DFT results

Q: What does r²SCAN+rVV10 give for Ta2Mo2S3Se5 (P3m1)?
A: The mean density of states in a window of roughly ±0.4 eV centred on E_F is 0.355 states/eV per atom.

Q: What does r²SCAN give for Sr₂TaTiNi₂As₄ (C222)?
A: The mean Ti–neighbor distance (8 nearest neighbors) is 2.638 Å.

Task: estimate the r²SCAN result for the zinc-blende CdSe (110) surface (F4̄3m) (t_film = 8.6 Å).
Answer: calculated direct gap E_g,dir 1.777 eV
In the lab, bulk CdSe (sphalerite, F-43m) shows a band gap of 1.7 eV (300 K, direct).

Task: estimate the GGA-PBEsol result for a neutral Pt antisite on the Zn site (Pt_Zn) in YPt₂Zn (P4/mmm) (32-atom simulation cell).
Answer: average outward displacement of the defect's nearest neighbors 0.038 Å and maximum change in position of a host atom 0.118 Å